Computed values

HZO (HfZrO4) (Pc), substitutional nitrogen impurity at the oxygen site, at an O site coordinated by 2 Hf and 2 Zr (mean distance 2.19 Å), magnetic moment 1 μB in charge state 0 and 0 μB in charge state -1, metastable configuration in charge state 0
functional: DD-r2SCAN
remark: one charge is never the lowest (negative U)
transition level above valence band (0/-1): 1.96 eV
transition level below conduction band (0/-1): 4.37 eV

GaN with dual cation substitution by Li (8.33%) and P (8.33%) in the layered-hexagonal (h-BN-type) phase, layers held planar, zero external stress, random alloy modelled by one Ga40Li4P4N48 SQS
functional: r2SCAN+rVV10
remark: not checked against measurements
energy relative to the wurtzite phase: 359.9 meV per formula unit

hydroxylated α-cristobalite SiO2(101) (single silanols, 4.9 OH/nm²), Al atom (bonded to 3 C, and to O of the surface) of intact adsorbed Al(tBu)3, 0.61 nm⁻² coverage
functional: HSE06 ΔSCF on r2SCAN+rVV10 geometries
remark: its lab check passed, but had no case like this; its calibration, in a metal, may not carry over
core-level Al 2p3/2 binding energy (from the vacuum level of the adsorbate-free surface, calibrated to one measured line): 77.54 eV

clean (111) surface of Pt, reaction Pt(MeCp)Me3 → C9H15Pt* + H* (dissociative adsorption), surface supercell of 1.07 nm²
functional: r2SCAN+rVV10
remark: this method missed its lab check on barriers; a more strongly bound state lies off this path; its electronic state is in doubt
activation barrier (from the adsorbed state): 0.73 eV
overall barrier (largest rise from any state to a later one): 0.73 eV

amorphous Al2O3 on amorphous SiO2, added O atom (bonded to 1 Si at 1.61 Å and 1 Al at 1.75 Å with an angle of 133°; 0.4 Å into the amorphous SiO2 from the interface) at interstitial O (charge 0; 0.4 Å into the amorphous SiO2 from the interface) in a stack
functional: r2SCAN ΔSCF on HSE06 geometries
remark: atoms' shifts narrowly missed their lab check; one small model of the interface; includes a wider rearrangement of the stack; atoms move off their sites; a lower structure may be missing; includes this model's interface dipole
core-level O 1s binding-energy shift (relative to the mean line inside the amorphous Al2O3 without the defect): -0.26 eV

diffusion of the interstitial H along the (211) twin boundary in C11b MoSi2
functional: r2SCAN
remark: not checked against measurements
migration barrier (along [1-20]): 0.43 eV
migration barrier (along [21-5]): 0.43 eV
migration barrier in the easiest direction minus the bulk's: 0.07 eV
migration barrier in the easiest direction minus the bulk's, plus the segregation energy: -0.59 eV

zincblende zinc sulfide, hydrogen in an interstitial position next to hydrogen in an interstitial position, charge 0, D2d symmetry, local vibrational mode: the 3rd highest of 4, mainly a rattling of the whole H2 molecule
functional: HSE06 at r2SCAN's lattice
harmonic wavenumber (64-site cell, one k-point): 654 cm-1

diamond cubic silicon (Fd-3m), substitutional zinc atom next to cobalt in an interstitial position, charge 0, spin 1/2, about Cs symmetry, nucleus: Co with 1 Zn at 2.40 Å and 9 Si at 2.46 to 2.84 Å, part of the defect and with the most spin
functional: PBEsol on HSE06 geometries
remark: transition-metal guests' couplings missed their lab check; the ground state is unsure; may be spin-contaminated; the orbital term is left out, and may be large
isotropic ⁵⁹Co hyperfine coupling a: -132 MHz
axial ⁵⁹Co hyperfine coupling b (A∥ = a + 2b): -50.7 MHz

a-La2O3, reaction La-O + HBr → La-Br + H-O of one molecule with one La-O bond, one representative 2.46 Å bond, the attacked lanthanum having 7 O neighbours and the leaving O having 4 La neighbours at 104°, 106° and 135° from the bond, in the reacted configuration
functional: r2SCAN+rVV10
remark: a learned potential made the glass; other bonds change too; the molecule falls apart with no barrier; the attacked bond doesn't fully break
distance from the attacked La to the leaving O: 2.58 Å
distance from the attacked La to the molecule's Br: 3.42 Å
distance from the molecule's Br to the transferred H: 2.68 Å
distance from the leaving O to the transferred H: 0.97 Å

cubic tungsten (W) (Im-3m), (533)-oriented surface, miscut from (211), without reconstruction
functional: r2SCAN+rVV10 on rescaled PBEsol geometries
remark: not checked against measurements; run without spin, though a magnetic state lies lower
work function: 4.36 eV
measured: W (Im-3m): work function 4.52 eV (thermionic cathode)

amorphous InGaZnO4 with 6.9 OH/nm², band of the Ga-O stretch of OH bonded to two Ga (the higher in wavenumber of 2 such; one mode per cell) at the reacting site after the step O-GaMe2* + H2O → O-GaMe(OH)* + CH4 (earlier: GaMe3 binds at O-H and loses Me as CH4), simulation cell of 1.2 nm²
functional: r2SCAN+rVV10
remark: one small patch, and a learned potential made the glass; the product may have lower forms
mean length of the stretching bonds: 1.917 Å
Cartesian force constant between the bond's two atoms (along the bond): 9.1 eV/Å²
share of the named motion in the band: 80 %

amorphous indium gallium zinc oxide with an atomic ratio of In:Ga:Zn = 1:4:1, O atom (bonded to 1 In and 3 Ga; 3.76 Å from the defect) at an O vacancy with one H 2.6 Å away (charge -1; as H on metal; the missing O was bonded to 1 In and 2 Ga; the metals nearest to the vacant site are Ga at 1.4 Å, In at 1.9 Å, Ga at 2.1 Å, Zn at 3.1 Å and Ga at 3.4 Å)
functional: r2SCAN
remark: not checked against measurements; a learned potential made the glass; metals trap two of the electrons, and in HSE06 such forms are almost never as stable as charge +1; without the cell's charged background, about 0.2 eV higher per unit of positive charge; with the core hole its sign may differ
initial-state O 1s binding-energy shift (relative to its element's mean in the defect-free film): 0.29 eV
initial-state O 1s binding-energy shift (relative to the same atom without the defect): -0.01 eV

amorphous Ga-Zn-O with Ga:Zn = 2:1, Ga atom (bonded to 4 O; 3.30 Å from the defect) at interstitial H (charge +1; as a hydroxyl; nearest metals Zn at 2.3 Å, Ga at 2.4 Å, Zn at 2.8 Å, Ga at 3.0 Å and Ga at 3.1 Å)
functional: r2SCAN
remark: not checked against measurements; a learned potential made the glass; without the cell's charged background, about 0.2 eV higher per unit of positive charge; with the core hole its sign may differ
initial-state Ga 1s binding-energy shift (relative to its element's mean in the defect-free film): -0.10 eV
initial-state Ga 1s binding-energy shift (relative to the same atom without the defect): -0.03 eV

trigonal divanadium nitride (V2N) (P-31m), antimony diffusion by exchange with a vacancy, occupying the V lattice site, associated with a missing V atom
functional: optB86b-vdW on r2SCAN geometries
remark: not checked against measurements; the host rearranges differently round the pair and the lone vacancy
solute-vacancy binding energy (positive if they attract): 2.21 eV

amorphous In-Zn oxide (In:Zn = 1:3), In atom (bonded to 5 O; to 6 O without the defect; 2.12 Å from the defect) at an O vacancy with one H 2.5 Å away (charge -1; as H on metal; the missing O was bonded to 1 In and 3 Zn; the metals nearest to the vacant site are Zn at 1.5 Å, Zn at 1.7 Å, In at 2.1 Å, Zn at 2.1 Å and Zn at 3.1 Å)
functional: HSE06 on r2SCAN geometries
remark: such values missed their lab check, which had only other elements; a learned potential made the glass; it may ionize in a larger cell; metals trap two of the electrons, and in HSE06 such forms are almost never as stable as charge +1
quadrupole coupling C_Q of ¹¹⁵In: -115 MHz

surface step CHCHCHCC* → CHCHCH* + C2* on aluminum/copper-terminated η2-CuAl(001), cell axes b < c < a
functional: harmonic transition-state theory on rev-vdW-DF2
remark: this method missed its lab check on barriers; the surface itself rearranges
log10 of the forward rate constant in s⁻¹ (200 °C): 3.3
log10 of the forward rate constant in s⁻¹ (300 °C): 5.1
log10 of the forward rate constant in s⁻¹ (400 °C): 6.4
log10 of the backward rate constant in s⁻¹ (300 °C, per site at unit coverages): 6.8

bixbyite indium oxide, substitutional tellurium impurity at the oxygen site, N↑ − N↓ equivalent to 0 μB at q = +2 and 1 μB at q = +1
functional: r2SCAN
remark: one charge is never the lowest (negative U); the host also self-traps holes; such energies were too low in their lab check
vertical emission energy if radiative (hole capture at charge +1): 0.45 eV

orthorhombic dinickel silicide (Ni2Si) (Pnma), iridium diffusion by exchange with a vacancy, substitutional on the Ni site, paired with a Ni vacancy, b < a < c setting
functional: RPBE on r2SCAN geometries
remark: not checked against measurements; activation energies built on it missed their lab check
migration barrier (along [010]): 1.30 eV
upper bound on the migration barrier (within the (100) plane): 1.89 eV
upper bound on the migration barrier (in all three dimensions): 1.97 eV
top of the highest hop in which the guest moves (above the lowest guest-vacancy pair): 1.30 eV

gaseous SiMe2Cl2, name: dichlorodimethylsilane
functional: binary-encounter-Bethe (BEB) theory on G0W0 levels//ωB97X-D3(BJ)
remark: not checked against measurements
total electron-impact ionization cross section at 12 eV: 0.129 Å²
total electron-impact ionization cross section at 15 eV: 1.78 Å²
total electron-impact ionization cross section at 20 eV: 5.76 Å²
total electron-impact ionization cross section at 30 eV: 11.2 Å²
total electron-impact ionization cross section at 50 eV: 15.4 Å²
total electron-impact ionization cross section at 70 eV: 16.0 Å²

substitutional Zn on Al sites at the (112)[1-10] symmetric tilt grain boundary of θ-phase CuAl2, 1 solute atom per 0.83 nm²
functional: RPBE
remark: not checked against measurements; the fracture surfaces are metastable
Rice-Wang change in the work of separation per solute atom (negative if embrittling) (solute at its most stable site on either fracture surface): -0.37 eV

the aqueous cleavage of the Si-Ge bond of SiH2(OH)-GeH3 (a cluster model of SiGe) by water (helped by H3PO4), 3 further explicit waters, etchant at 1 mol/L, direct path with no adduct
functional: PBE0-D3(BJ)/SMD//B3LYP-D4
remark: this method missed its lab check; the change with temperature is unreliable; ωB97M-V's barriers for Ge and SiGe are far above those from measured etch rates
log10 of the Eyring rate per bond in s⁻¹ (80 °C, 1 mol/L of etchant): -3.0
log10 of the Eyring rate per bond in s⁻¹ (160 °C, 1 mol/L of etchant): -1.8

gaseous B(CO), name: carbonylboron
functional: binary-encounter-Bethe (BEB) theory on G0W0 levels//ωB97X-D3(BJ)
remark: not checked against measurements
electron energy at the peak of the ionization cross section: 80 eV

wurtzite aluminum nitride (P63mc), substitutional molybdenum impurity at the aluminum site, charge +2, spin 1/2, about Cs symmetry, nucleus: Al with 4 N at 1.85 to 1.95 Å, 3.17 Å from the atom with the most spin, mean of 2 alike
functional: r2SCAN on HSE06 geometries
remark: the isotropic part lacks core polarization
isotropic ²⁷Al hyperfine coupling a: 18.2 MHz
axial ²⁷Al hyperfine coupling b (A∥ = a + 2b): 1.63 MHz

4H-silicon carbide, rhodium in an interstitial position, 4H polytype, charge +3, atom: Si with 4 C at 1.76 to 2.01 Å and 1 Rh at 2.18 Å, 2.2 Å from the defect
functional: r2SCAN ΔSCF
remark: such values missed their lab check; the frozen core may make Si's shifts 10 to 20% too large
core-level Si 2p binding-energy shift (relative to the same site in the perfect crystal): 1.97 eV
core-level Si 2p binding-energy shift (relative to the mean over Si's sites in the perfect crystal): 1.98 eV
initial-state part of the Si 2p shift (relative to the same site in the perfect crystal): 2.17 eV
final-state (screening) part of the Si 2p shift (relative to the same site in the perfect crystal): -0.20 eV

(0001) face of bare rhenium, ordered monolayer of the carboxylic acid C19H38O2 (R-COOH → RCOO* + ½ H2, R = octadecyl)
functional: r2SCAN+rVV10 on rev-vdW-DF2 geometries
remark: this kind of calculation missed its lab check
packing density with the lowest energy per molecule (out of 3.81, 4.36 and 5.08): 3.81 molecules/nm²

a single P adatom on bare ZrN(100)
functional: r2SCAN+rVV10
remark: not checked against measurements; the program warned about an electronic state
adsorption energy from the free atom (negative if bound): -4.617 eV

hydroxylated m-HfO2(001) slab carrying 7.6 bridging OH groups per square nanometre, reaction O-H* + O-SiH3* → (O)2SiH2* + H2 (later ligand exchange; following O-H* + SiH3(NiPr2) → O-SiH3* + HNiPr2; the grafted Si is bonded to one O of the surface), simulation cell of area 1.06 nm²
functional: HSE06-D3(BJ)//r2SCAN+rVV10
remark: r2SCAN+rVV10 missed its lab check on barriers; may be largely strain
activation barrier: 0.85 eV
reverse barrier (from the adsorbed products): 0.83 eV

Ta2N (P-3m1), free-standing 0.58 nm diameter [2-1-10] nanowire, 6 atoms per repeat, as Ta4N2
functional: RPBE on rescaled r2SCAN geometries
remark: not checked against measurements
excess energy over the bulk crystal (0 K): 1.527 eV/atom
excess energy per nominal surface area (0 K): 2.59 J/m²

initial complex of Ga(CH3)3 with SiCl(CH3)3 on the gas-phase ligand-exchange pathway to Ga(CH3)2Cl + Si(CH3)4, multiplicity: singlet
functional: ωB97X-D3(BJ)
Si-C distance (bond that the reaction forms): 4.01 Å
Si-C Mayer bond order (bond that the reaction forms): 0.00

hydroxylated rutile SnO2(110), with 4.7 terminal OH and 4.7 bridging OH per nm², ordered monolayer of the silanetriol C8H20O3Si (O-H* + R-Si(OH)3 → O-Si(OH)2R* + H2O, R = octyl), 4.66 molecules per nm², 2 per cell
functional: rev-vdW-DF2
remark: not checked against measurements; sensitive to the slab's thickness; the silanes aren't cross-linked
reaction energy per molecule (from the uncoated surface and the gas, negative if favourable): -0.80 eV
reaction energy per area (from the uncoated surface and the gas, negative if favourable): -3.7 eV/nm²

clean Al(110) + 1.1 F/nm², recoil ejection of AlF from the surface, T = 0 K, supercell area 0.90 nm², one trajectory following a 2.492 eV outward normal recoil of the whole AlF species, with its Al atom 1.68 Å deeper than the topmost atom and 7 Al–Al bonds to the surface
functional: r2SCAN molecular dynamics
gain in potential energy (at 16.52 fs): 0.35 eV
gain in potential energy (at 35.39 fs): 0.95 eV
gain in potential energy (at 58.28 fs): 1.50 eV
gain in potential energy (at 84.43 fs): 1.84 eV
gain in potential energy (at 120.39 fs): 2.12 eV

gaseous [AlH3]2, name: aluminium trihydride dimer
functional: binary-encounter-Bethe (BEB) theory on G0W0 levels//ωB97X-D3(BJ)
remark: not checked against measurements
electron energy at the peak of the ionization cross section: 56 eV